| formula | space group | case | theory | remark | result |
|---|---|---|---|---|---|
| the reactant complex of the gas-phase reaction Si(CH3)3(NHSi(CH3)3) + Si(OH)(OSiH3)3 → Si(CH3)3(OSi(OSiH3)3) + Si(CH3)3(NH2) | - | singlet; second reactant: a molecular model of a lone silanol; surface modeled: silica | PBE0-D3(BJ)//ωB97X-D3(BJ) | not checked against measurements | relative enthalpy ΔH at 298 K (isolated reactants taken as zero) -48.5 kJ/mol |
| zinc-blende GeSi | F-43m | Pb on Ge's site, ordered model, neutral, 1e20 defects/cm³ | r²SCAN + T-matrix and Boltzmann transport | this method missed its lab check; the real, disordered material conducts heat much less well | mode-averaged phonon-defect scattering rate at ν = 0.5 THz 0.039 ns⁻¹; mode-averaged phonon-defect scattering rate at ν = 1 THz 1.0 ns⁻¹; mode-averaged phonon-defect scattering rate at ν = 1.5 THz 19 ns⁻¹; mode-averaged phonon-defect scattering rate at ν = 2 THz 280 ns⁻¹; mode-averaged phonon-defect scattering rate at ν = 3 THz 54 ns⁻¹; mode-averaged phonon-defect scattering rate at ν = 4 THz 54 ns⁻¹ |
| elementary step CH3C(CH)CH3* + * → CH3C(C)CH3* + H* on Ru(10-11) | - | - | harmonic transition-state theory on rev-vdW-DF2 | this method missed its lab check on barriers | log10 k_fwd (s⁻¹) at 200 °C 12.4; log10 k_fwd (s⁻¹) at 300 °C 12.6; log10 k_fwd (s⁻¹) at 400 °C 12.7; log₁₀(k_−1/s⁻¹), reverse step, per site with θ = 1 for each reacting adsorbate, T = 300 °C 6.3 |
| clean W(110) surface | - | inhibitor layer of 1,2,4-triazole (bound by triazole → C2H3N3*), 1.48 nm² cell | RPBE//r²SCAN+rVV10 | r2SCAN+rVV10 missed its lab check on layers' densities and losses; sensitive to the site | full-layer coverage, until sites run out or further molecules gain over 2.5 eV less than the first 3.4 molecules per nm² |